DFT results

- CaSeO<sub>4</sub> (calcium selenate) (I-4): HSE06 density 1.906 g/cc, mean nearest-neighbour distance 1.730 Å, lattice parameter along the a axis 6.071 Å, c lattice constant 8.653 Å, average Ca-site bond length (4 nearest neighbors) 2.217 Å; vs expt.: CaSeO4 (tetragonal, I41/a): density 3.93 g/cm³
- Pb<sub>3</sub>Sn<sub>2</sub>CdTe<sub>6</sub> (C2/m): r2SCAN density 7.316 g/cc, mean nearest-neighbour distance 3.147 Å, lattice parameter along the a axis 19.75 Å, lattice parameter b 4.533 Å, c lattice constant 9.070 Å, conventional unit cell angle β 103.7 deg
- Pt3S8 (R-3): r2SCAN density 6.959 g/cc, mean nearest-neighbour distance 2.160 Å, lattice parameter along the a axis 8.439 Å, c lattice constant 9.770 Å, average distance from the S site to its first coordination shell 2.287 Å
- ScSb<sub>2</sub>O<sub>4</sub>Cl (P4/mmm): r2SCAN density 5.487 g/cc, mean nearest-neighbour distance 2.288 Å, lattice parameter along the a axis 3.681 Å, c lattice constant 8.664 Å, average Sc-site bond length (8 nearest neighbors) 2.250 Å